V_As near the Al0.25Ga0.75As/GaAs(001) interface, with the Al0.25Ga0.75As pseudomorphic, 7.8 Å from interface 2 on the Al0.25Ga0.75As side, at a site with 1 Al and 3 Ga nearest neighbours by DFT-HSE06 (remark: one site in one model; this method missed its lab check) → a_iso (69Ga, atom with the most spin, q = 0) 1520.5 MHz